Calculations on La₂Ir₂CuSi₃ [Amm2] with r2SCAN yield an interband ε2 (0.5 eV) of 41, an interband ε2 (0.75 eV) of 17, an interband ε2 (1 eV) of 16, an interband ε2 (1.25 eV) of 17, an interband ε2 (1.5 eV) of 16 and an interband ε2 (2 eV) of 18. Calculations on LaNi₂GaGe [P4/nmm] with r2SCAN yield a colour CIELAB (L*) of 76, a colour CIELAB (a*) of 2, a colour CIELAB (b*) of 9 and a colour CIELAB (C*) of 9. With r2SCAN, we obtain for Y6Co2Ge [Immm] (remark: metallic, and in good metals electrons carry most of the heat) a bulk over shear modulus of 2.01, a longitudinal sound speed of 4.16 km/s, a transverse sound speed of 2.28 km/s, a mean sound speed of 2.54 km/s, a Debye temperature of 260 K and a minimum lattice thermal conductivity of 0.57 W/(m K). With r2SCAN, we obtain for CuAsO₃ [R3̄] a wavelength (dip in reflectance) of 450 nm and a reflectance (dip in reflectance) of 18 %. With r2SCAN, we obtain for TiTa₂C₃ [Immm] a states at the Fermi level per eV per atom of its element (Ti 3d) of 0.53, a states at the Fermi level per eV per atom of its element (Ta 5d) of 0.36 and a states at the Fermi level per eV per atom of its element (C 2p) of 0.14. With r2SCAN, we obtain for NaGaCl₂F₂ [Cmcm] an electrons per atom (filled shells, F 2p) of 5.6 and a band centre from the valence band top (filled shells, F 2p) of -2.98 eV. Calculations on RbNi₂Se₃ [R3̄m] with r2SCAN yield a nearest neighbours (Ni–Se) of 2.32 Å and a nearest neighbours (Rb–Ni) of 3.43 Å. With r2SCAN, we obtain for MnFeS₃ [P2₁/m] a bulk modulus of 56 GPa. With r2SCAN, we obtain for PrAu₂Al₂ [P4/nmm] an electrons per atom (filled shells, Pr 5d) of 2.2, a band centre from the Fermi level (filled shells, Pr 5d) of -2.19 eV, an electrons per atom (filled shells, Au 5d) of 9.6, a band centre from the Fermi level (filled shells, Au 5d) of -5.42 eV, an electrons per atom (filled shells, Al 3p) of 2.4 and a band centre from the Fermi level (filled shells, Al 3p) of -3.09 eV. Calculations on CuGaF6 [C2/m] with r2SCAN+rVV10 yield an electrons per atom (filled shells, Cu 3d) of 8.7, a band centre from the valence band top (filled shells, Cu 3d) of -3.06 eV, an electrons per atom (filled shells, Ga 4s) of 0.4, a band centre from the valence band top (filled shells, Ga 4s) of -5.33 eV, an electrons per atom (filled shells, Ga 4p) of 0.5 and a band centre from the valence band top (filled shells, Ga 4p) of -3.21 eV. With r2SCAN, we obtain for ordered Zr₄.₅Ti₀.₅In [P4/mmm] an electrons per atom (filled shells, In 5p) of 2.5 and a band centre from the Fermi level (filled shells, In 5p) of -2.32 eV. With r2SCAN, we obtain for MnNi₆As [P4/mmm] an energy of formation of -0.2 eV/atom. With r2SCAN, we obtain for the 193Ir Mössbauer effect in SrIr₄Ge₆ [I4̄2m] an isomer shift against Ir metal (Ir) of -0.31 mm/s. With r2SCAN, we obtain for Hf6PtIn2 [P-62m] a states at the Fermi level per eV per atom of its element (Hf 5d) of 0.89, a states at the Fermi level per eV per atom of its element (Pt 5d) of 0.17, a states at the Fermi level per eV per atom of its element (In 5s) of 0.015 and a states at the Fermi level per eV per atom of its element (In 5p) of 0.19. With HSE06, we obtain for RbTl₂InCl₄ [P2/m] a computed band gap of 2.8 eV. With r2SCAN, we obtain for FeSi2 [C2/m] an interband ε2 (0.5 eV) of 9.4, an interband ε2 (0.75 eV) of 4.7, an interband ε2 (1 eV) of 3.4, an interband ε2 (1.25 eV) of 2.4, an interband ε2 (1.5 eV) of 3.5 and an interband ε2 (2 eV) of 11.